In-Ga-Zn oxide (amorphous, 1:4:1 metal atomic ratio), Zn atom (neighbours O at 1.92, 1.96 and 1.98 Å; H at 1.70 Å; nearest metal Ga at 2.88 Å; 1.7 Å from the defect) at an O vacancy holding one H (charge 0; as H on metal; the missing O was bonded to 1 In, 1 Ga and 1 Zn; nearest metals Ga at 1.7 Å, In at 1.8 Å, Zn at 2.1 Å, Ga at 3.5 Å and Zn at 3.6 Å)
functional: HSE06 on r2SCAN geometries
remark: not checked against measurements; a learned potential made the glass; it may ionize in a larger cell; the isotropic part lacks core polarization; this form is never the stable one in HSE06
isotropic ⁶⁷Zn hyperfine coupling: 102 MHz
principal ⁶⁷Zn hyperfine value (smallest in size): 96.0 MHz
principal ⁶⁷Zn hyperfine value (middle in size): 97.0 MHz
principal ⁶⁷Zn hyperfine value (largest in size): 114 MHz